DFT results

Calculations on orthorhombic ordered Ge0.25Si0.75O2 [Pmmm] with vdW-DF-cx yield a computed minimum direct band gap of 3.402 eV.

With DFT (PBEsol), we obtain for monoclinic SnWO5 [Pm] (-1.6% biaxial strain in the (001) plane) (remark: doubtful) a me* of 0.72 m_e.